formula & space group & case & theory & remark & result \\
\hline
TiMoGa & #107 & Al$_\text{Ga}$ defect, site fraction 1/9 & DFT (PBEsol) & - & DOS near E$_F$ (about ±0.4 eV) 0.920 states/eV per atom \\
PtZnIn(110) surface & #216 & 4.3 Å thick & TM & - & electron work function 4.4 eV \\
cadmium iodide & - & S$_\text{I}$ defect in a sheet, site fraction 1/24 & r2SCAN meta-GGA & - & ionization potential (IP) 6.7 eV \\
ordered Hf$_{0.25}$Zr$_{0.75}$Zn$_2$ & #156 & V$_\text{Zr}^{0}$ defect (next to 3 Hf, 12 Zn and 1 Zr), 36 atoms per supercell & optB88-vdW & - & DOS near E$_F$ (about ±0.4 eV) 0.866 states/eV per atom \\
SiN2 & Pa-3 & Al substituting for Si, 1 in 8 & r2SCAN meta-GGA & - & unit-cell parameter a 4.468 Å; average bond length at the dopant site (6 nearest neighbors) 1.965 Å; change in average atomic volume 1.863 % \\
KLiS & P4/nmm & (100) surface, 17.1 Å film & TM & - & computed smallest valence-to-conduction band gap at the same k-point 2.560 eV \\
In5P2As3 & I-4m2 & (100) surface, 6.4 Å film & HSE06 hybrid DFT & - & mean nearest-neighbor separation 2.586 Å; slab thickness between the outermost nuclei 4.812 Å; shortest nearest-neighbor distance 2.532 Å \\
Au4In5Sn3 & Fmm2 & neutral In vacancy (site 1 of 3), 24-atom cell, from the pure elements & DFT-LDA & doubtful: it includes the strain energy of another functional's geometry & formation energy E$_f$ 1.2 eV \\